Computed values

Compound  Symmetry  System  Method  Result
ordered SnTe₀.₅Se₀.₅  P2₁/m  temperature: 300  r2SCAN+rVV10  lattice thermal conductivity along c at 300 K by the Boltzmann equation in r2SCAN 1.00 W/(m K)
MoZn₂ (101̄0)  P6₃/mmc  alt. termination  DFT (PBEsol)  surface energy 2.19 J/m2
Mg₃Al₁₃O₂  P3̄m1  -  DFT (r2SCAN)  density 2.82 g/cm³; energy above competing phases 63 meV/atom; cohesive energy 3.79 eV/atom; states at Fermi level 0.29 per eV per atom
WOF4  I4  (100) surface  DFT (r2SCAN)  surface energy 0.06 J/m2
Ba₂LaAg₅Se₆  C2/m  -  hybrid DFT (HSE06)  calculated band gap 1.96 eV
ZrNb₃Zn  P4mm  -  DFT (PBEsol)  volume 17.7 Å³/atom
monoclinic V₆C₅  C2/m  -  DFT (r2SCAN)  phonon-limited resistivity at 300 K along the best direction in r2SCAN 25.39 μΩ cm; ratio of the highest to the lowest resistivity by direction in r2SCAN 1.40; phonon-limited resistivity at 77 K by Ziman's formula in r2SCAN 1.42 μΩ cm; rise of the phonon-limited resistivity with temperature at 300 K 0.493 % per K; Drude lifetime of the electrons at 300 K in r2SCAN 15.2 fs; plasma energy in r2SCAN 3.25 eV
MoReOs₆  P6̄m2  -  time-dependent r2SCAN  main peak of electron energy loss by TDDFT 30.0 eV